{"formula": "Co4InS8", "sg": "F-43m", "case": "(001) surface, 14.4 Å film", "xc": "GGA-PBEsol", "average nearest-neighbour interatomic distance [Å]": 2.214, "film thickness measured between the outermost atomic centers [Å]": 12.50, "minimum interatomic distance [Å]": 2.109}
{"formula": "MnRh2Ga", "sg": "Fm-3m", "case": "(110)-oriented surface, film thickness 4.2 Å", "xc": "r²SCAN", "average nearest-neighbour interatomic distance [Å]": 2.563, "film thickness measured between the outermost atomic centers [Å]": 2.433, "minimum interatomic distance [Å]": 2.551}